Computed values

* MgZrZnSn [P$\bar{1}$]: PET-MAD-S 1.6 (machine-learned potential) average volume per atom 19.7 Å^3/atom